compound  space group  system  theory  remark  substitutional energy [eV]
TiSn<sub>3</sub>S<sub>7</sub>Se  R3m, #160  point defect Al<sub>Sn</sub>, sublattice concentration 1/6  HSE06  doubtful: it includes the strain energy of another functional's geometry  -0.58
Ag<sub>2</sub>In<sub>2</sub>Se<sub>3</sub>Te  C2, #5  point defect Ga<sub>In</sub>, sublattice concentration 1/8  r2SCAN+D3(BJ)  -  0.04
cubic KTaO<sub>3</sub>  -  point defect Ir<sub>Ta</sub>, sublattice concentration 1/7  HSE06  doubtful: it includes the strain energy of another functional's geometry  9.44
Li<sub>3</sub>SrTa<sub>4</sub>O<sub>12</sub>  Im-3, #204  point defect Zn<sub>Li</sub>, sublattice concentration 1/6  r²SCAN  -  3.42
orthorhombic perovskite ZnGeO<sub>3</sub>  -  point defect Ag<sub>Zn</sub>, sublattice concentration 1/8  SevenNet-0 (machine-learned potential)  -  3.07
Sr2Pt3GaSi4  C222  Al substituting for Si (site 1 of 3), 1 in 12  GGA-PBEsol  -  -0.12
SrCuIn3  I4mm  La substituting for Sr, 1 in 5  HSE06  -  -0.61
BaCa<sub>3</sub>Pd<sub>8</sub>  P3m1, #156  point defect La<sub>Ca</sub> (next to 4 Ca and 12 Pd), sublattice concentration 1/9  OFR2  doubtful: it includes the strain energy of another functional's geometry  -0.49
perovskite CsCdF3  -  Al-on-Cd substitution, 1 of 7 replaced  BEEF-vdW  doubtful: it includes the strain energy of another functional's geometry  -3.02
AgAs<sub>2</sub>  P2<sub>1</sub>/c, #14  point defect Cu<sub>Ag</sub>, sublattice concentration 1/8  HSE06  -  -0.04
A15 Mo<sub>3</sub>Si  Pm-3n, #223  point defect Al<sub>Mo</sub>, sublattice concentration 1/24  r²SCAN  -  0.81
PtTe  R-3m, #166  point defect Al<sub>Pt</sub>, sublattice concentration 1/14  MS-PBEl  doubtful: it includes the strain energy of another functional's geometry  0.40
CaNi<sub>3</sub>Si<sub>2</sub>  P6/mmm, #191  point defect Zr<sub>Ca</sub>, sublattice concentration 1/6  LDA  doubtful: it includes the strain energy of another functional's geometry  -0.27
Sn<sub>3</sub>Ge<sub>3</sub>Se<sub>4</sub>Te<sub>2</sub>  Cm, #8  point defect I<sub>Te</sub> (next to 4 Ge and 2 Sn), sublattice concentration 1/6  r²SCAN  doubtful  0.67
CsRb<sub>3</sub>Cu<sub>2</sub>P<sub>2</sub>  Pm, #6  point defect K<sub>Cs</sub>, sublattice concentration 1/4  mBEEF  doubtful: it includes the strain energy of another functional's geometry  -0.11
Zr4AuSnC2  P-6m2  Pt substituting for Au, 1 in 4  PET-OMat-S (machine-learned potential)  -  -0.36
MgC<sub>2</sub>  P4<sub>2</sub>/mnm, #136  point defect Bi<sub>Mg</sub>, sublattice concentration 1/16  r2SCAN-L  doubtful: it includes the strain energy of another functional's geometry  5.05
SrYF<sub>5</sub>  C2/c, #15  point defect Ti<sub>Y</sub>, sublattice concentration 1/4  r²SCAN  doubtful: two programs disagree under PBEsol  3.55
ZrPtIn<sub>5</sub>  P4/mmm, #123  point defect Fe<sub>Pt</sub>, sublattice concentration 1/4  r2SCAN+rVV10  -  1.78
In<sub>2</sub>AlAs<sub>3</sub>  Cm, #8  point defect Cd<sub>Al</sub>, sublattice concentration 1/5  rSCAN  doubtful: it includes the strain energy of another functional's geometry  1.47
SrMg<sub>2</sub>Ag<sub>9</sub>  C2/m, #12  point defect In<sub>Ag</sub> (site 1 of 3), sublattice concentration 1/27  GGA-PBEsol  doubtful  -0.16
YScAgZn  F-43m, #216  point defect Hg<sub>Zn</sub>, sublattice concentration 1/8  PET-OMat-S (machine-learned potential)  -  -0.27
InGaZnO4  R3m  H substituting for Ga, 1 in 4  r2SCAN+rVV10  -  6.27
YAg5  F-43m  Pt substituting for Ag (6-fold site), 1 in 20  PET-OMat-S (machine-learned potential)  -  -0.92
HfNiSi2  P4/nmm  Zn substituting for Ni, 1 in 8  r2SCAN+rVV10  -  0.94
rock-salt YN  Fm-3m  Au substituting for Y, 1 in 16  r²SCAN  -  7.37
V  Im-3m  Ni substituting for V, 1 in 32  GGA-PBEsol  -  -0.60
In<sub>3</sub>Al<sub>3</sub>PAs<sub>5</sub>  P1, #1  point defect Sn<sub>P</sub>, sublattice concentration 1/4  WC  doubtful: it includes the strain energy of another functional's geometry  1.83
WAlO<sub>4</sub>  C2/m, #12  point defect Rh<sub>Al</sub>, sublattice concentration 1/6  r²SCAN  -  6.04
ilmenite-type MgGeO<sub>3</sub>  R-3, #148  point defect W<sub>Ge</sub>, sublattice concentration 1/8  LDA  doubtful: it includes the strain energy of another functional's geometry  1.76
Ga<sub>5</sub>Al<sub>3</sub>As<sub>8</sub>  P-4m2, #115  point defect Si<sub>As</sub> (next to 1 Al and 3 Ga), sublattice concentration 1/32  HSE06  doubtful  2.13
MnAl  Pm-3m  Au substituting for Mn, 1 in 16  r²SCAN  -  -0.01